Calculated properties

With DFT (r2SCAN), we obtain for AgV2AsO8 [P-3m1] a field gradient Vzz (Ag) of -6.70 ×10²¹ V/m², a field gradient's asymmetry (Ag) of 0.00, a field gradient Vzz (V) of -2.92 ×10²¹ V/m², a field gradient's asymmetry (V) of 0.00, a quadrupole coupling size (V) of 3.68 MHz and a highest NQR line (V) of 0.788 MHz. With DFT (r2SCAN), we obtain for Sc3CoRh2 [P-3m1, trigonal] a field gradient Vzz (Co) of -0.59 ×10²¹ V/m², a field gradient's asymmetry (Co) of 0.16, a quadrupole coupling size (Co) of 5.99 MHz and a highest NQR line (Co) of 1.28 MHz.